DFT results

r2SCAN+rVV10 run on Sn2SiO4 (space group #5) finished: net magnetic moment μ = 0.0 μ_B/atom
r2SCAN+rVV10 run on SnAl2As2 (space group #143) finished: net magnetic moment μ = 0.0 μ_B/atom